{"compound": "H/Ru(0001) (1 ML, fcc hollow)", "system": "N atom (in a molecule with no bond to the surface; bonded to H, C and N) of intact adsorbed benzotriazole, areal coverage of 0.99 per square nanometer", "method": "r2SCAN+rVV10", "internuclear distance of the nitrogen-hydrogen bond [Å]": 1.01, "internuclear distance of the nitrogen-carbon bond [Å]": 1.36, "length of the N–N bond [Å]": 1.36, "height z (z = 0 at the top heavy atom of the adsorbate-free surface) [Å]": 3.7}